Computed values

Within rev-vdW-DF2, the reaction Al(CH3)ClF* → Al(CH3)Cl* + F* on Al/Ru-terminated RuAl(110) (remark: this method missed its lab check; no saddle was found on the path; the top lies below the separated reactants or products) is found to have an energy of the proposed path's top above the adsorbed reactant of 0.54 eV and an energy of the proposed path's top relative to the gas-phase reactant of -1.41 eV.